Crystal	Case	Theory	Remark	Result
O vacancy with added N near the amorphous Al2O3/amorphous In3GaZn2O8 interface	d_int = 6.7 Å (in a-In3GaZn2O8, from interface #2)	DFT-HSE06	one site in one model; a metastable level; the glass itself may hold the carrier; includes a wider rearrangement of the stack; this method missed its lab check	transition level above valence band of amorphous In3GaZn2O8 (+3/+2) 1.34 eV; transition level above valence band of amorphous In3GaZn2O8 (+2/+1) 1.61 eV
O vacancy with added N near the amorphous HfO2/amorphous In3GaZn2O8 interface	d_int = 6.4 Å (in a-In3GaZn2O8, from interface #1)	HISS	one site in one model; includes a wider rearrangement of the stack; the same calculation in HSE06 missed its lab check	transition level above valence band of amorphous In3GaZn2O8 (+3/+2) 1.57 eV